* rhombohedral Ga3Al2P2Sb3 (R3m, no. 160), ε_biax = +1% in the (0001) plane, all other strains zero: HSE06 frequency of the lowest Γ-point optical mode (negative values denote imaginary frequencies) 39.09 cm-1
* GeSi3 (P2/m), -1% biaxial strain in the (010) plane: PBEsol frequency of the lowest Γ-point optical mode (negative values denote imaginary frequencies) 68.56 cm-1
* orthorhombic La2RuGe (Amm2, no. 38): PET-OMat-S (machine-learned potential) frequency of the lowest Γ-point optical mode (negative values denote imaginary frequencies) 70.11 cm-1
* trigonal MgCdZnO3 (P-3m1, no. 164), under uniaxial strain of -2% in the [0001] direction: r²SCAN frequency of the lowest Γ-point optical mode (negative values denote imaginary frequencies) 63.57 cm-1, average high-frequency dielectric constant 4.411, isotropically averaged refractive index n(λ → ∞) 2.100
* rhombohedral Mg3Hg2SSe4 (R3m, no. 160): r²SCAN frequency of the lowest Γ-point optical mode (negative values denote imaginary frequencies) 17.69 cm-1
* PdPt5Fe2 (I4/mmm): EAM (force field) (remark: not the ground state) frequency of the lowest Γ-point optical mode (negative values denote imaginary frequencies) 64.99 cm-1
* tetragonal Hg3ZnSe4 (I-42m, no. 121): PBEsol frequency of the lowest Γ-point optical mode (negative values denote imaginary frequencies) 23.01 cm-1
* cubic MnRuRhGe (F-43m, no. 216): HSE12 frequency of the lowest Γ-point optical mode (negative values denote imaginary frequencies) 196.4 cm-1
* rhombohedral SnSi3 (R-3m, no. 166), +1.5% biaxial strain parallel to (0001): r²SCAN frequency of the lowest Γ-point optical mode (negative values denote imaginary frequencies) 52.81 cm-1
* trigonal In3Al3N2As4 (P3m1, no. 156): MACE-MPA-0 (machine-learned potential) frequency of the lowest Γ-point optical mode (negative values denote imaginary frequencies) 30.98 cm-1
* orthorhombic ReTiB2 (Amm2, no. 38): PBEsol frequency of the lowest Γ-point optical mode (negative values denote imaginary frequencies) 212.1 cm-1
* MgTi5 (P-6m2): PBEsol frequency of the lowest Γ-point optical mode (negative values denote imaginary frequencies) 41.18 cm-1
* trigonal Ge2ZnS2Te (P3m1, no. 156): PBEsol frequency of the lowest Γ-point optical mode (negative values denote imaginary frequencies) 43.53 cm-1
* CuAlBr4 (I-4): HSE06 frequency of the lowest Γ-point optical mode (negative values denote imaginary frequencies) 36.29 cm-1
* NiAs-type titanium monosulfide, [11-20], [1-100] shear strain component = +1.5%: LDA frequency of the lowest Γ-point optical mode (negative values denote imaginary frequencies) 261.1 cm-1
* Na3H2F (Immm), at 1.5 GPa: MACE-MPA-0 (machine-learned potential) frequency of the lowest Γ-point optical mode (negative values denote imaginary frequencies) 135.2 cm-1
* rhombohedral InAl4AsSb4 (R3m, no. 160), under uniaxial strain of +0.75% in the [11-20] direction: r²SCAN frequency of the lowest Γ-point optical mode (negative values denote imaginary frequencies) 32.17 cm-1
* tetragonal SrMgAgSn2 (I-4m2, no. 119): PET-OMat-S (machine-learned potential) frequency of the lowest Γ-point optical mode (negative values denote imaginary frequencies) 38.88 cm-1
* BeCd3Se4 (I-42m): r²SCAN frequency of the lowest Γ-point optical mode (negative values denote imaginary frequencies) 50.14 cm-1, κl,avg (300 K) 5.258 W/m·K, κL (⊥ c, 300 K) 5.465 W/m·K, κL,c(300 K) 4.845 W/m·K, isotopically pure lattice thermal conductivity κ_pure at 300 K, averaged over x, y and z 5.416 W/m·K
* rhombohedral Sn3GeSi (R3m, no. 160): GFN1-xTB (tight binding) frequency of the lowest Γ-point optical mode (negative values denote imaginary frequencies) 20.99 cm-1
* monoclinic Cu2MgSiSe2Te2 (C2, no. 5): PET-OMat-S (machine-learned potential) frequency of the lowest Γ-point optical mode (negative values denote imaginary frequencies) 47.74 cm-1
* MgCdZn2Se4 (I-42m): r²SCAN frequency of the lowest Γ-point optical mode (negative values denote imaginary frequencies) 60.32 cm-1, κl,avg (300 K) 7.561 W/m·K, κL (⊥ c, 300 K) 7.782 W/m·K, κL,c(300 K) 7.120 W/m·K, isotopically pure lattice thermal conductivity κ_pure at 300 K, averaged over x, y and z 7.836 W/m·K
* rhombohedral In5As4Sb (R3m, no. 160), under uniaxial strain of -1.5% in the [11-20] direction: PET-MAD-S 1.6 (machine-learned potential) frequency of the lowest Γ-point optical mode (negative values denote imaginary frequencies) 28.03 cm-1
* rhombohedral Ba3Cd3SbAs2H3 (R3, no. 146): PBEsol frequency of the lowest Γ-point optical mode (negative values denote imaginary frequencies) 58.60 cm-1